Simulation summary

DFT (LDA) predicts that Ga₂PdLi in Fm-3m, #225 (remark: without LO-TO splitting) has a top optical phonon of 364 cm-1.

MACE-MPA-0 (machine-learned potential) gives V3Co in Pm-3n (remark: without LO-TO splitting) a top optical phonon of 177 cm-1.

DFT-PBEsol predicts that LaRbO₂ in R-3m, #166 (remark: without LO-TO splitting) has a top optical phonon of 412 cm-1.

PET-OMAD-S (machine-learned potential) predicts that HfTaN2 in P-6m2 (on the lattice of HfMoN2) (remark: without LO-TO splitting) has a top optical phonon of 676 cm-1.